First-principles data

At the r2SCAN meta-GGA level, an O atom (bonded to 2 In and 1 Ga; 2.74 Å from the defect) at an O vacancy with one H 3.5 Å away (charge -1; as H on metal; the missing O was bonded to 1 In, 1 Ga and 1 Zn; the metals nearest to the vacant site are Zn at 1.7 Å, In at 1.9 Å, In at 2.4 Å, Zn at 3.3 Å and In at 3.4 Å) in non-crystalline In–Ga–Zn oxide with [In]:[Ga]:[Zn] = 2:1:2 (remark: not checked against measurements; a learned potential made the glass; it may ionize in a larger cell; metals trap two of the electrons, and in HSE06 such forms are almost never as stable as charge +1; without the cell's charged background, about 0.2 eV higher per unit of positive charge; with the core hole its sign may differ) shows an O 1s binding energy shift in the initial-state approximation, relative to the O mean in the pristine film of -0.08 eV and an initial-state O 1s core-level binding energy shift relative to the same atom in the defect-free structure of -0.06 eV.
According to r2SCAN meta-GGA, an O atom (bonded to 2 In and 2 Zn; 3.11 Å from the defect) at an O vacancy holding two H (charge +2; as one H on metal and a hydroxyl; the missing O was bonded to 1 In and 2 Zn; nearest metals Zn at 1.7 Å, In at 2.1 Å, Zn at 2.5 Å, In at 3.4 Å and In at 3.5 Å) in non-crystalline In-Zn oxide of metal composition In:Zn = 2:1 (remark: not checked against measurements; a learned potential made the glass; without the cell's charged background, about 0.2 eV higher per unit of positive charge; with the core hole its sign may differ) has an O 1s binding energy shift in the initial-state approximation, relative to the O mean in the pristine film of 0.09 eV and an initial-state O 1s core-level binding energy shift relative to the same atom in the defect-free structure of 0.07 eV.
According to r2SCAN meta-GGA, an O atom (bonded to 1 In, 1 Ga and 3 Zn; to 1 In, 1 Ga and 2 Zn without the defect; 3.19 Å from the defect) at an O vacancy (charge +2; the missing O was bonded to 4 In; nearest metals In at 2.3 Å, In at 2.4 Å, In at 2.4 Å, Zn at 2.8 Å and In at 3.3 Å) in non-crystalline In–Ga–Zn oxide with [In]:[Ga]:[Zn] = 1:1:2 (remark: not checked against measurements; a learned potential made the glass; includes a lasting rearrangement of the glass; without the cell's charged background, about 0.2 eV higher per unit of positive charge; with the core hole its sign may differ) has an O 1s binding energy shift in the initial-state approximation, relative to the O mean in the pristine film of 0.37 eV and an initial-state O 1s core-level binding energy shift relative to the same atom in the defect-free structure of 0.20 eV.
At the r2SCAN meta-GGA level, an O atom (bonded to 4 Zn; 3.02 Å from the defect) at an O vacancy (charge +2; the missing O was bonded to 2 In and 2 Zn; nearest metals Zn at 2.3 Å, Zn at 2.4 Å, In at 2.4 Å, In at 2.7 Å and Zn at 2.9 Å) in non-crystalline In-Zn oxide of metal composition In:Zn = 1:5 (remark: not checked against measurements; a learned potential made the glass; without the cell's charged background, about 0.2 eV higher per unit of positive charge; with the core hole its sign may differ) shows an O 1s binding energy shift in the initial-state approximation, relative to the O mean in the pristine film of -0.03 eV and an initial-state O 1s core-level binding energy shift relative to the same atom in the defect-free structure of 0.39 eV.
According to r2SCAN meta-GGA, an O atom (bonded to 2 In and 1 Ga; 3.18 Å from the defect) at an O vacancy holding one H (charge +1; as H on metal; the missing O was bonded to 1 In and 2 Ga; nearest metals Ga at 1.7 Å, In at 2.2 Å, Ga at 2.4 Å, In at 3.2 Å and Ga at 3.6 Å) in amorphous In-Ga oxide (In:Ga = 1:2) (remark: not checked against measurements; a learned potential made the glass; without the cell's charged background, about 0.2 eV higher per unit of positive charge; with the core hole its sign may differ) has an O 1s binding energy shift in the initial-state approximation, relative to the O mean in the pristine film of 0.00 eV and an initial-state O 1s core-level binding energy shift relative to the same atom in the defect-free structure of 0.10 eV.
At the r2SCAN meta-GGA level, an O atom (bonded to 2 Ga and 1 Zn; 2.36 Å from the defect) at an O vacancy holding two H (charge +2; as one H on metal and a hydroxyl; the missing O was bonded to 2 Ga and 1 Zn; nearest metals Ga at 1.7 Å, Ga at 1.9 Å, Zn at 2.3 Å, Zn at 2.7 Å and Ga at 3.4 Å) in non-crystalline Ga-Zn oxide of metal composition Ga:Zn = 1:1 (remark: not checked against measurements; a learned potential made the glass; without the cell's charged background, about 0.2 eV higher per unit of positive charge; with the core hole its sign may differ) shows an O 1s binding energy shift in the initial-state approximation, relative to the O mean in the pristine film of 0.40 eV and an initial-state O 1s core-level binding energy shift relative to the same atom in the defect-free structure of 0.23 eV.
At the r2SCAN meta-GGA level, an O atom (bonded to 3 In and 1 Zn; 3.91 Å from the defect) at an O vacancy with one H 3.5 Å away (charge -1; as H on metal; the missing O was bonded to 2 In and 1 Ga; the metals nearest to the vacant site are In at 1.7 Å, In at 1.8 Å, In at 2.1 Å, In at 3.0 Å and In at 3.6 Å) in amorphous In-Ga-Zn oxide (In:Ga:Zn = 4:1:1) (remark: not checked against measurements; a learned potential made the glass; it may ionize in a larger cell; metals trap two of the electrons, and in HSE06 such forms are almost never as stable as charge +1; without the cell's charged background, about 0.2 eV higher per unit of positive charge; with the core hole its sign may differ) shows an O 1s binding energy shift in the initial-state approximation, relative to the O mean in the pristine film of 0.03 eV and an initial-state O 1s core-level binding energy shift relative to the same atom in the defect-free structure of 0.04 eV.
At the r2SCAN meta-GGA level, an O atom (bonded to 2 Ga and 1 Zn; 2.45 Å from the defect) at an O vacancy with one H 2.2 Å away (charge -1; as H on metal; the missing O was bonded to 2 Ga and 1 Zn; the metals nearest to the vacant site are Ga at 1.2 Å, Zn at 1.9 Å, Ga at 2.4 Å, Ga at 2.7 Å and Zn at 3.1 Å) in non-crystalline Ga-Zn oxide of metal composition Ga:Zn = 2:1 (remark: not checked against measurements; a learned potential made the glass; metals trap two of the electrons; without the cell's charged background, about 0.2 eV higher per unit of positive charge; with the core hole its sign may differ) shows an O 1s binding energy shift in the initial-state approximation, relative to the O mean in the pristine film of -0.05 eV and an initial-state O 1s core-level binding energy shift relative to the same atom in the defect-free structure of -0.05 eV.
At the r2SCAN meta-GGA level, an O atom (bonded to 4 Zn; 2.91 Å from the defect) at an O vacancy holding one H (charge -1; as H on metal; the missing O was bonded to 5 Zn; nearest metals Zn at 2.0 Å, Zn at 2.0 Å, Zn at 2.2 Å, Zn at 2.4 Å and Zn at 2.5 Å) in non-crystalline Ga-Zn oxide of metal composition Ga:Zn = 1:5 (remark: not checked against measurements; a learned potential made the glass; it may ionize in a larger cell; metals trap two of the electrons, and in HSE06 such forms are almost never as stable as charge +1; without the cell's charged background, about 0.2 eV higher per unit of positive charge; with the core hole its sign may differ) shows an O 1s binding energy shift in the initial-state approximation, relative to the O mean in the pristine film of -0.27 eV and an initial-state O 1s core-level binding energy shift relative to the same atom in the defect-free structure of -0.24 eV.
At the r2SCAN meta-GGA level, an O atom (bonded to 3 In and 1 Zn; 3.75 Å from the defect) at an O vacancy holding one H (charge +1; as H on metal; the missing O was bonded to 3 In and 1 Zn; nearest metals In at 2.1 Å, In at 2.2 Å, In at 2.6 Å, Zn at 3.3 Å and In at 3.4 Å) in non-crystalline In-Zn oxide of metal composition In:Zn = 5:1 (remark: not checked against measurements; a learned potential made the glass; without the cell's charged background, about 0.2 eV higher per unit of positive charge; with the core hole its sign may differ) shows an O 1s binding energy shift in the initial-state approximation, relative to the O mean in the pristine film of -0.14 eV and an initial-state O 1s core-level binding energy shift relative to the same atom in the defect-free structure of -0.01 eV.
According to r2SCAN meta-GGA, an O atom (bonded to 3 Ga; 3.95 Å from the defect) (the higher in shift of 2 such) at interstitial H (charge +1; as a hydroxyl; nearest metals Ga at 2.4 Å, Ga at 2.5 Å, Ga at 2.7 Å, Ga at 3.0 Å and Ga at 3.5 Å) in amorphous Ga2O3 (remark: not checked against measurements; a learned potential made the glass; includes a lasting rearrangement of the glass; without the cell's charged background, about 0.2 eV higher per unit of positive charge; with the core hole its sign may differ) has an O 1s binding energy shift in the initial-state approximation, relative to the O mean in the pristine film of -0.28 eV and an initial-state O 1s core-level binding energy shift relative to the same atom in the defect-free structure of 0.25 eV.
According to r2SCAN meta-GGA, an O atom (bonded to 1 In, 1 Ga and 1 Zn; 2.70 Å from the defect) at an O vacancy holding one H (charge +1; as H on metal; the missing O was bonded to 1 In, 2 Ga and 1 Zn; nearest metals Ga at 1.8 Å, In at 2.0 Å, Ga at 2.6 Å, Zn at 3.1 Å and Ga at 3.2 Å) in non-crystalline In–Ga–Zn oxide with [In]:[Ga]:[Zn] = 3:2:1 (remark: not checked against measurements; a learned potential made the glass; without the cell's charged background, about 0.2 eV higher per unit of positive charge; with the core hole its sign may differ) has an O 1s binding energy shift in the initial-state approximation, relative to the O mean in the pristine film of -0.38 eV and an initial-state O 1s core-level binding energy shift relative to the same atom in the defect-free structure of -0.01 eV.
According to r2SCAN meta-GGA, an O atom (bonded to 1 Ga and 3 Zn; 2.83 Å from the defect) at an O vacancy (charge 0; the missing O was bonded to 1 Ga and 3 Zn; nearest metals Zn at 1.2 Å, Ga at 1.4 Å, Zn at 3.0 Å, Zn at 3.2 Å and Ga at 3.2 Å) in non-crystalline In–Ga–Zn oxide with [In]:[Ga]:[Zn] = 1:3:2 (remark: not checked against measurements; a learned potential made the glass; includes a lasting rearrangement of the glass; with the core hole its sign may differ) has an O 1s binding energy shift in the initial-state approximation, relative to the O mean in the pristine film of 0.88 eV and an initial-state O 1s core-level binding energy shift relative to the same atom in the defect-free structure of 0.64 eV.
At the r2SCAN meta-GGA level, an O atom (bonded to 2 In and 2 Zn; 2.90 Å from the defect) at an O vacancy holding two H (charge 0; as two H on metals; the missing O was bonded to 2 In and 2 Zn; nearest metals In at 2.0 Å, Zn at 2.1 Å, Zn at 2.2 Å, In at 2.9 Å and Ga at 3.1 Å) in non-crystalline In–Ga–Zn oxide with [In]:[Ga]:[Zn] = 1:1:4 (remark: not checked against measurements; a learned potential made the glass; with the core hole its sign may differ) shows an O 1s binding energy shift in the initial-state approximation, relative to the O mean in the pristine film of -0.52 eV and an initial-state O 1s core-level binding energy shift relative to the same atom in the defect-free structure of -0.18 eV.
According to r2SCAN meta-GGA, an O atom (bonded to 2 In and 1 Ga; 2.83 Å from the defect) at interstitial H (charge -1; as a hydroxyl; nearest metals Zn at 2.4 Å, Ga at 2.5 Å, Ga at 2.5 Å, Ga at 2.6 Å and Zn at 3.3 Å) in non-crystalline In–Ga–Zn oxide with [In]:[Ga]:[Zn] = 2:1:3 (remark: not checked against measurements; a learned potential made the glass; metals trap two of the electrons, and in HSE06 such forms are almost never as stable as charge +1; includes a lasting rearrangement of the glass; without the cell's charged background, about 0.2 eV higher per unit of positive charge; with the core hole its sign may differ) has an O 1s binding energy shift in the initial-state approximation, relative to the O mean in the pristine film of -0.06 eV and an initial-state O 1s core-level binding energy shift relative to the same atom in the defect-free structure of -0.13 eV.
At the r2SCAN meta-GGA level, an O atom (bonded to 2 Ga and 1 Zn; 3.47 Å from the defect) at interstitial H (charge +1; as a hydroxyl; nearest metals In at 2.7 Å, In at 2.8 Å, In at 3.0 Å, Ga at 3.2 Å and Ga at 3.3 Å) in amorphous InGaZnO4 of low density (5.53 g/cm³) (remark: not checked against measurements; a learned potential made the glass; includes a lasting rearrangement of the glass; without the cell's charged background, about 0.2 eV higher per unit of positive charge; with the core hole its sign may differ) shows an O 1s binding energy shift in the initial-state approximation, relative to the O mean in the pristine film of 0.17 eV and an initial-state O 1s core-level binding energy shift relative to the same atom in the defect-free structure of 0.53 eV.